According to HISS, V_O defect in the interface region of a-Al2O3 on a-InGa3Zn2O8 (interface 1, depth 5.0 Å into a-InGa3Zn2O8, CN(Ga) = 2, CN(Zn) = 2, Fermi energy at the a-InGa3Zn2O8 VBM, molecular O2 as reference) (remark: one site in one model; includes a wider rearrangement of the stack; not checked against measurements) has a formation energy (charge +1) of 0.97 eV and a formation energy (charge 0) of 3.61 eV.

At the r2SCAN with HSE06 band edges level, the Fe(i) defect in ordered Sc0.125Al0.875N [No. 8] (ordered alloy, at the chemical-potential limit that minimizes the defect formation energy, μ_Fe = 0 eV referenced to the element) (remark: a lower state may be missing; not checked against measurements) shows a formation energy with Fermi level in mid gap of 4.62 eV.